Calculated properties

- potassium trimolybdate (K₂Mo₃O₁₀) (C2/c): G₀W₀@r2SCAN, before the exciton calculated G0W0 band gap without excitonic effects 5.74 eV
- Ba₃Zr₂O₇ (I4/mmm): r²SCAN shear elastic modulus 70 GPa, E-modulus 179 GPa
- BaIr₂In₃ (P6/mmm): r2SCAN+rVV10 D_calc 10.33 g/cm³, E_hull (compound itself excluded from the hull) 145 meV atom⁻¹, atomisation energy per atom 4.49 eV/atom, density of states at the Fermi energy 0.61 per eV per atom
- Te₂Se (P6₃mc): r2SCAN+rVV10 average volume per atom 30 A^3/atom
- RaBiO₂Br (Cmcm), (131) slab: r2SCAN+rVV10 surface energy 0.5 J/m^2
- PbZrO4 (I41/a): HSEsol formation energy from the elements -2.2 eV/atom
- Ga3VO7 (R3m): HSE calculated VBM–CBM gap 5.0 eV
- CsCl-type lead sulfide: r²SCAN D_calc 8.23 g/cm³, E_hull (compound itself excluded from the hull) 264 meV atom⁻¹, density of states at the Fermi energy 0.18 per eV per atom; vs measured: PbS (Fm-3m): density 7.61 g/cm³ (298 K)
- SrNi₂As₄ (Fddd): r²SCAN bulk modulus B0 80 GPa
- SrGa4Se7 (Pmn21), (101) surface: r²SCAN surface energy 0.4 J/m^2
- MoSi2-type FeAl₂ (I4/mmm): r²SCAN shear elastic modulus 120 GPa, E-modulus 274 GPa
- CdGaSbS (Pmm2): r²SCAN formation energy from the elements -0.4 eV/atom